DFT results

tetragonal Cu1 Nb1 in No. 123 | PBEsol | bulk elastic modulus: 184 GPa